[LAK on r²SCAN geometries] In2O3 in the amorphous state, O atom (bonded to 3 In; 3.00 Å from the defect) at an O vacancy holding one H (charge +1; as H on metal; the missing O was bonded to 3 In; nearest metals In at 2.0 Å, In at 2.2 Å, In at 2.5 Å, In at 3.2 Å and In at 3.7 Å) (remark: such values missed their lab check; a learned potential made the glass): quadrupole coupling C_Q of ¹⁷O = 4.50 MHz
[LAK on r²SCAN geometries] InGaZnO4 in the amorphous state, O atom (bonded to 1 In, 1 Ga and 1 Zn; 3.41 Å from the defect) at interstitial H (charge -1; as H on metal; nearest metals In at 1.9 Å, Ga at 2.0 Å, Zn at 2.6 Å, Ga at 3.1 Å and Zn at 3.4 Å) (remark: such values missed their lab check; a learned potential made the glass; usually not the lowest form at this charge; the sign means little, as η is near 1): quadrupole coupling C_Q of ¹⁷O = 3.19 MHz
[r2SCAN] amorphous In-Ga-Zn-O (In:Ga:Zn = 3:1:2), O atom (bonded to 3 In and 1 Zn at 2.09 to 2.18 Å), defect-free, quenched sample 7 (remark: such values missed their lab check; a learned potential made the glass; the sign means little, as η is near 1): quadrupole coupling C_Q of ¹⁷O = -1.62 MHz, field-gradient asymmetry η = 0.95
[r2SCAN] Ga2O3 in the amorphous state, O atom (neighbours Ga at 1.87 Å (which has 4 O), Ga at 1.90 Å (4 O), Ga at 1.92 Å (4 O); 2.81 Å from the defect) at an O vacancy (charge 0; the missing O was bonded to 3 Ga; nearest metals Ga at 1.5 Å, Ga at 1.6 Å, Ga at 2.2 Å, Ga at 3.4 Å and Ga at 3.5 Å) (remark: such values missed their lab check; a learned potential made the glass): quadrupole coupling C_Q of ¹⁷O = 5.77 MHz, field-gradient asymmetry η = 0.61